{"formula": "Mg2BaSb2", "sg": "C2/c", "case": "neutral antimony interstitial (Sb_i), 40-atom simulation cell, with respect to the elemental phases", "xc": "HSE06 hybrid DFT", "remark": "doubtful: it includes the strain energy of another functional's geometry", "formation energy [eV]": 1.53}
{"formula": "Ga2Zn2Y", "sg": "P4/nmm", "case": "neutral gallium on the zinc site (Ga_Zn) (4-fold site), 30-atom simulation cell, with respect to the elemental phases", "xc": "r2SCAN meta-GGA", "formation energy [eV]": 0.02}
{"formula": "ordered In0.5Ga0.5Sb", "sg": "R3m", "case": "neutral antimony on the gallium site (Sb_Ga) (site 1 of 2), 32-atom simulation cell, with respect to the elemental phases", "xc": "PET-OMAD-S (machine-learned potential)", "formation energy [eV]": 1.01}
{"formula": "Al8Ge", "sg": "I4/mmm", "case": "neutral Al vacancy (next to 10 Al and 2 Ge), 27-atom cell, Ge-rich", "xc": "DFT (PBEsol)", "remark": "doubtful", "formation energy [eV]": 0.59}
{"formula": "HgCd6Se7", "sg": "R3m", "case": "neutral vacancy on the selenium sublattice (V_Se) (site 4 of 7), 42-atom simulation cell, with respect to the elemental phases", "xc": "PBEsol+D3(BJ)", "remark": "doubtful: it includes the strain energy of another functional's geometry", "formation energy [eV]": 3.17}
{"formula": "InCuCoSc", "sg": "F-43m", "case": "neutral vacancy on the indium sublattice (V_In), 32-atom simulation cell, with respect to the elemental phases", "xc": "DFT (PBEsol)", "formation energy [eV]": 3.25}
{"formula": "LiNaH2S2", "sg": "C2", "case": "neutral sodium on the lithium site (Na_Li), 24-atom simulation cell, with respect to the elemental phases", "xc": "PBEsol+D3", "remark": "doubtful: it includes the strain energy of another functional's geometry", "formation energy [eV]": 0.39}
{"formula": "BaScB2O6", "sg": "R-3", "case": "neutral Sc-on-Ba antisite, 40-atom cell, from the pure elements", "xc": "SevenNet-0 (machine-learned potential)", "formation energy [eV]": -0.42}
{"formula": "Al5CoHf", "sg": "P4/mmm", "case": "neutral aluminum on the hafnium site (Al_Hf), 28-atom simulation cell, with respect to the elemental phases", "xc": "HSE06 hybrid DFT", "remark": "doubtful: it includes the strain energy of another functional's geometry", "formation energy [eV]": 2.53}
{"formula": "Zn4Cu3Ru", "sg": "P4/mmm", "case": "neutral vacancy on the ruthenium sublattice (V_Ru), 32-atom simulation cell, with respect to the elemental phases", "xc": "HSE06 hybrid DFT", "remark": "doubtful: it includes the strain energy of another functional's geometry", "formation energy [eV]": 0.43}
{"formula": "Ba8Au2AgP", "sg": "P2/m", "case": "neutral Au vacancy, 24-atom cell, from the pure elements", "xc": "HSE06 hybrid DFT", "remark": "doubtful: it includes the strain energy of another functional's geometry", "formation energy [eV]": 1.47}
{"formula": "Zn4Cd3Se7", "sg": "R3", "case": "neutral vacancy on the selenium sublattice (V_Se) (next to 2 Cd and 2 Zn), 28-atom simulation cell, with respect to the elemental phases", "xc": "DFT (PBEsol)", "formation energy [eV]": 2.78}
{"formula": "Ni2CuSb", "sg": "Fm-3m", "case": "neutral Cu-on-Ni antisite, 32-atom cell, from the pure elements", "xc": "r2SCAN+rVV10", "formation energy [eV]": 0.55}
{"formula": "Hf2ZrTiSe8", "sg": "P1", "case": "neutral Se vacancy (site 8 of 8), 24-atom cell, from the pure elements", "xc": "PET-OMAD-S+D3(BJ) (machine-learned potential)", "formation energy [eV]": 3.39}
{"formula": "Zn6S5Se", "sg": "Pm", "case": "neutral vacancy on the zinc sublattice (V_Zn) (site 2 of 6), 24-atom simulation cell, with respect to the elemental phases", "xc": "r2SCAN+SOC", "remark": "doubtful: it includes the strain energy of another functional's geometry", "formation energy [eV]": 4.21}
{"formula": "Ni2SrSi2N", "sg": "I4/mmm", "case": "neutral silicon on the nickel site (Si_Ni), 30-atom simulation cell, with respect to the elemental phases", "xc": "DFT (PBEsol)", "formation energy [eV]": 1.14}